CuAu-I ordered InGaAs2 [P-4m2], Sn on In's site next to Zn on Ga's site, an ordered alloy, in its lowest form at each charge
functional: hybrid DFT (HSE06)
remark: not checked against measurements
relaxation volume (charge 0): 0.4 Å³
slope of the formation energy with tensile biaxial strain in the (001) plane (charge 0): -16 meV/%
slope of the formation energy with tensile strain under uniaxial stress along [100] of the tetragonal cell (charge 0): -8 meV/%

monoclinic HfO$_{2}$ [#14], Sc$_{\mathrm{Hf}}$–C$_{\mathrm{O}}$ center, minimum-energy configuration at every charge state
functional: DFT (r2SCAN)
remark: not checked against measurements
relaxation volume (charge +2, Fermi level at the valence band top): -2.9 Å³
relaxation volume (charge +2, Fermi level at the conduction band bottom): -1.1 Å³

α-quartz SiO$_{2}$, Ga$_{\mathrm{Si}}$–B$_{\mathrm{Si}}$ center, minimum-energy configuration at every charge state
functional: DFT (r2SCAN)
remark: not checked against measurements
relaxation volume (charge -1, Fermi level at the valence band top): -3.4 Å³
relaxation volume (charge -1, Fermi level at the conduction band bottom): -18.3 Å³

bixbyite Y$_{2}$O$_{3}$, Si$_{\mathrm{Y}}$–Ge$_{\mathrm{Y}}$ center, minimum-energy configuration at every charge state
functional: DD-r2SCAN
remark: not checked against measurements
relaxation volume (charge -2, Fermi level at the valence band top): 4.1 Å³
relaxation volume (charge -2, Fermi level at the conduction band bottom): -5.3 Å³
slope of the formation energy with tensile biaxial strain in the (001) plane (charge -2, Fermi level at the valence band top, minimum over orientations): -56 meV/%
slope of the formation energy with tensile biaxial strain in the (001) plane (charge -2, Fermi level at the valence band top, maximum over orientations): -32 meV/%
slope of the formation energy with tensile strain under uniaxial stress along [110] (charge -2, Fermi level at the valence band top, minimum over orientations): -104 meV/%
slope of the formation energy with tensile strain under uniaxial stress along [110] (charge -2, Fermi level at the valence band top, maximum over orientations): 59 meV/%

ZrSi2 [Cmcm], He migration by the interstitial mechanism, at the highest saddle for diffusion within the (010) plane, He next to 1 Zr and 2 Si, host Si displaced off the lattice sites
functional: DFT (r2SCAN)
remark: rough, from a coarse k-mesh
relaxation volume: 12.6 Å³

α-quartz GeO$_{2}$ [#152], Al$_{\mathrm{Ge}}$–Al$_{\mathrm{Ge}}$ center, minimum-energy configuration at every charge state
functional: DD-r2SCAN
remark: not checked against measurements
relaxation volume (charge -1, Fermi level at the valence band top): 8.9 Å³
relaxation volume (charge -1, Fermi level at the conduction band bottom): 1.3 Å³

zircon-type HfSiO$_{4}$, Y$_{\mathrm{Hf}}$–P$_{\mathrm{Si}}$ center, minimum-energy configuration at every charge state
functional: HSEsol
remark: not checked against measurements
relaxation volume (charge +1, Fermi level at the valence band top): 6.9 Å³
relaxation volume (charge +1, Fermi level at the conduction band bottom): 10.5 Å³

Hf1 O4 Zr1 [#7], H$_{\mathrm{i}}$–Ta$_{\mathrm{Hf}}$ center, ordered alloy, ground-state structure in each charge state
functional: DD-r2SCAN
remark: not checked against measurements
relaxation volume (charge -1, Fermi level at the valence band top): 1.9 Å³
relaxation volume (charge -1, Fermi level at the conduction band bottom): -0.2 Å³

zinc-blende SiGe, W$_{\mathrm{Si}}$ center, ordered alloy, ground-state structure in each charge state
functional: hybrid DFT (HSE06)
remark: not checked against measurements
relaxation volume (charge 0): 7.4 Å³
slope of the formation energy with tensile biaxial strain in the (001) plane (charge 0): -51 meV/%
slope of the formation energy with tensile strain under uniaxial stress along [110] (charge 0): -25 meV/%

ZB InP, Sn$_{\mathrm{In}}$–C$_{\mathrm{P}}$ center, minimum-energy configuration at every charge state
functional: hybrid DFT (HSE06)
relaxation volume (charge 0): -23.5 Å³
slope of the formation energy with tensile biaxial strain in the (001) plane (charge 0): 95 meV/%
slope of the formation energy with tensile strain under uniaxial stress along [110] (charge 0, minimum over orientations): 44 meV/%
slope of the formation energy with tensile strain under uniaxial stress along [110] (charge 0, maximum over orientations): 49 meV/%

cubic Mg1 O1 [#225], Ni$_{\mathrm{Mg}}$ center, minimum-energy configuration at every charge state
functional: hybrid DFT (HSE06)
remark: not checked against measurements
relaxation volume (charge +1, Fermi level at the valence band top): -2.0 Å³
relaxation volume (charge +1, Fermi level at the conduction band bottom): 8.4 Å³

hexagonal GaN, Ca$_{\mathrm{Ga}}$–As$_{\mathrm{N}}$ center, minimum-energy configuration at every charge state
functional: DFT (r2SCAN)
remark: not checked against measurements
relaxation volume (charge +2, Fermi level at the valence band top): 25.4 Å³
relaxation volume (charge +2, Fermi level at the conduction band bottom): 36.8 Å³
slope of the formation energy with tensile biaxial strain in the (001) plane (charge +2, Fermi level at the valence band top): -459 meV/%
slope of the formation energy with tensile strain under uniaxial stress along [100] (charge +2, Fermi level at the valence band top, minimum over orientations): -228 meV/%
slope of the formation energy with tensile strain under uniaxial stress along [100] (charge +2, Fermi level at the valence band top, maximum over orientations): -41 meV/%

zinc-blende GaAs [F-43m], Ga on As's site next to interstitial Li, in its lowest form at each charge
functional: DFT (r2SCAN)
remark: the spin is unsure
relaxation volume (charge +1, Fermi level at the valence band top): 12.6 Å³
relaxation volume (charge +1, Fermi level at the conduction band bottom): 30.3 Å³
slope of the formation energy with tensile biaxial strain in the (001) plane (charge +1, Fermi level at the valence band top, minimum over orientations): -102 meV/%
slope of the formation energy with tensile biaxial strain in the (001) plane (charge +1, Fermi level at the valence band top, maximum over orientations): -46 meV/%
slope of the formation energy with tensile strain under uniaxial stress along [110] (charge +1, Fermi level at the valence band top, minimum over orientations): -68 meV/%
slope of the formation energy with tensile strain under uniaxial stress along [110] (charge +1, Fermi level at the valence band top, maximum over orientations): 21 meV/%

theta-Al$_{2}$O$_{3}$ [#12], Sn$_{\mathrm{i}}$ center, at the energy minimum of the migration path
functional: hybrid DFT (HSE06)
remark: a rival form or path lies close; not checked against measurements
relaxation volume (charge 0): 27.2 Å³

β-Ga$_{2}$O$_{3}$ [#12], Sn$_{\mathrm{Ga}}$–Be$_{\mathrm{Ga}}$ center, minimum-energy configuration at every charge state
functional: hybrid DFT (HSE06)
remark: not checked against measurements
relaxation volume (charge 0): -1.3 Å³
slope of the formation energy with tensile biaxial strain in the (001) plane (charge 0): 22 meV/%
slope of the formation energy with tensile strain under uniaxial stress along [100] (charge 0): -6 meV/%

β-Si$_{3}$N$_{4}$ [#176], Si$_{\mathrm{N}}$–Si$_{\mathrm{N}}$ center, minimum-energy configuration at every charge state
functional: DFT (r2SCAN)
remark: not checked against measurements
relaxation volume (charge 0): 32.3 Å³
slope of the formation energy with tensile biaxial strain in the (001) plane (charge 0): -1179 meV/%
slope of the formation energy with tensile strain under uniaxial stress along [100] (charge 0): -341 meV/%